Crystal; Space group; Case; Functional; Remark; Result; expt.
W4S7Se; P3m1; +1% biaxial strain in (0001), no Poisson relaxation; PBE+D3(BJ); doubtful; mean electron effective mass 0.45 electron masses; -
Ti4Ir7Co; C2/m; at 2.5 GPa; PBEsol; -; density of states within about 0.4 eV of the Fermi level 1.218 states/eV per atom; -
Sn2Ge2SeTe3; Cm; -; HSE06@PBE; -; calculated smallest direct gap 0.724 eV; -
TiWVC2; R3m; -; LDA; -; density of states within about 0.2 eV of the Fermi level 0.458 states/eV per atom; -
SnMoTe4; P2/m; -; r2SCAN+rVV10; -; mean distance from the Sn site to its 6 nearest neighbours 2.997 Å; -
hexagonal Gd2O3; -; -; PBE; -; largest spin moment on one atom 6.883 μB; -
SnGe; P63/mmc; -; r2SCAN; -; volume 24 Å³ per atom; -
gamma-TiAl; P4/mmm; -; PBEsol; -; volume 16 Å³ per atom; -
face-centered cubic W; -; -; SCAN; doubtful: the cell is unstable against strain in DFT; "elastic constant C11 44.21 GPa; elastic constant C12 459.7 GPa; elastic constant C44 -213.2 GPa"; -
K2LaScTe4; C2/m; -; MACE-MPA-0+D3(BJ) (machine-learned potential); -; volume 34 Å³ per atom; -
InGaPSb; Ima2; -; PBE; -; formation energy -0.2 eV per atom; -
cubic diamond (C); -; under uniaxial strain of +3% in the [001] direction; PBE; -; "density 3.413 g/cm³; mean distance to the nearest neighbour 1.560 Å; shortest distance from C to its first shell of neighbours 1.560 Å; longest distance from C to its first shell of neighbours 1.560 Å; mean transverse strain -0.269 %"; unstrained C (diamond, Fd-3m): density 3.51 g/cm³ (type IIa)
Ag2PdSn; Pm; -; PBEsol; -; density of states within about 0.2 eV of the Fermi level 0.361 states/eV per atom; -
WNbS4; P-6m2; -; rev-vdW-DF2; -; density of states within about 0.2 eV of the Fermi level 0.434 states/eV per atom; -
K2TaBiO6; P4/mmm; -; PBEsol; -; formation energy -1.9 eV per atom; -
YZnGaO4; R3m; +1.6% biaxial strain in (10-10), no Poisson relaxation; PBE; doubtful; hole mass (harmonic mean over directions) 1.694 m_e; -
FeCo8Ni; P3m1; -; PET-OMat-S (machine-learned potential); -; volume 11 Å³ per atom; -
C15 HfZn2; Fd-3m; -; PBEsol; -; "Poisson's ratio (Hill average) 0.282; longitudinal speed of sound in a polycrystal 4.414 km/s; transverse speed of sound in a polycrystal 2.433 km/s; elastic Debye temperature 321.8 K"; Debye temperature 289 K (cubic Laves phase, MgCu2 type, polycrystal, calorimetric, at 0 K, zero field)
W2S3Se; P3m1; (0001) in-plane biaxial strain of -2.4%; PBE0@PBE; -; calculated smallest direct gap 3.120 eV; -
Cd3MgS2Se2; P3m1; -; MACE-MPA-0 (machine-learned potential); -; formation energy -0.8 eV per atom; -
Fe2Co3Ni3; P4mm; -; LAK; -; net magnetic moment 1.7 μB per atom; -
TiMoCo6; P-6m2; +2.4% biaxial strain in the (0001) plane; MACE-MPA-0 (machine-learned potential); -; "energy relative to the unstrained cell 16.20 meV/atom; mean in-plane stress, positive in tension 8.956 GPa"; -
GeSc2SeTe3; Imm2; under uniaxial strain of +3% in the [001] direction, other dimensions fixed; PBEsol; -; "mean distance to the nearest neighbour 2.787 Å; shortest distance from Se to its first shell of neighbours 2.682 Å; longest distance from Se to its first shell of neighbours 2.862 Å"; -
MnAl2Te4; Fmm2; (001) in-plane biaxial strain of -1.6%; PBEsol; -; net magnetic moment 0.0 μB per atom; -